Calculated properties

1. WTe₇O₂₄ (space group P1̄): r2SCAN ρ_calc 6.38 g/cm³, energy above the lowest-energy combination of other phases 18 meV per atom, cohesive energy 3.96 eV atom⁻¹
2. orthorhombic divanadium pentoxide (space group Pmmn): r2SCAN+rVV10 ρ_calc 3.50 g/cm³, energy above the lowest-energy combination of other phases 13 meV per atom, cohesive energy 5.94 eV atom⁻¹; vs measured: density = 3367 kg/m³, or 3.367 g/cm³ (298 K), cohesive energy = 5.68 eV per atom (atomization enthalpy at 298 K, from measured heats, thermochemical cycle)